[GGA-PBEsol] monoclinic YCu2O4 in C2/c, Ni-for-Cu substitution, 1 out of 8 (remark: doubtful: it relaxed to a cell whose proportions differ from the given one's by over 8%): substitution energy = -0.70 eV
[GGA-PBEsol] monoclinic Y2O3 in C2/m, As substituting for O (site 5 of 5), 1 in 18: substitution energy = 7.53 eV
[OFR2] orthorhombic B3P2Sb in Imm2, Ge-for-B substitution (next to 3 P and 1 Sb), 1 out of 27 (remark: doubtful: it includes the strain energy of another functional's geometry): substitution energy = 2.16 eV
[HSE06 hybrid DFT] CsK2Sb in Fm-3m, Na substituting for Cs, 1 in 8: substitution energy = 0.46 eV
[r2SCAN meta-GGA] Y2TeS in P63/mmc, Se substituting for S, 1 in 8: substitution energy = 0.56 eV
[r2SCAN+rVV10] rhombohedral Pb4SnSeTe4 in R-3m, In-for-Sn substitution, 1 out of 4: substitution energy = 0.06 eV
[GGA-PBEsol] hexagonal Cu3Sn in P6_3/mmc, Re-for-Cu substitution, 1 out of 18: substitution energy = 1.78 eV
[GGA-PBEsol] gamma′-TaCo3, Li-for-Co substitution, 1 out of 24: substitution energy = 1.35 eV
[r2SCAN+rVV10] L12 CrPt3, Sn-for-Cr substitution, 1 out of 8 (remark: doubtful): substitution energy = -0.11 eV
[GGA-PBEsol] trigonal HfTiAsP in P-3m1, Ge-for-As substitution, 1 out of 8: substitution energy = 1.00 eV
[DFT-LDA] γ-tungsten trioxide, Sc-for-W substitution (site 1 of 2), 1 out of 8 (remark: doubtful: it includes the strain energy of another functional's geometry): substitution energy = 3.52 eV
[OFR2] cubic Zr4N in Pm-3m, S-for-N substitution, 1 out of 8 (remark: doubtful: it includes the strain energy of another functional's geometry): substitution energy = 0.84 eV
[r2SCAN+rVV10] SrMnF5 in C2/c, Br substituting for F (site 1 of 3), 1 in 20 (remark: not the ground state; doubtful: it includes the strain energy of another functional's geometry): substitution energy = 2.81 eV
[PET-OMat-S (machine-learned potential)] rhombohedral lithium ytterbium sulfide in R-3m, Te-for-S substitution, 1 out of 14: substitution energy = 1.56 eV
[r2SCAN+rVV10] YScO3 in Pnma, Re substituting for Sc, 1 in 8 (remark: doubtful: it includes the strain energy of another functional's geometry): substitution energy = 7.71 eV
[r2SCAN meta-GGA] rhombohedral RbCrC2O6 in R-3, Ge-for-C substitution, 1 out of 8 (remark: doubtful: two programs disagree under PBEsol): substitution energy = 0.96 eV